DFT results

With r2SCAN+SOC, we obtain for α-Ta₂C a mean density of states in a window of roughly ±0.4 eV centred on EF of 0.220 states/eV per atom.

Calculations on a freestanding sheet of tetragonal VSiTe [P4/nmm, no. 129] (1 layer) with WC yield a work function φ of 4.5 eV.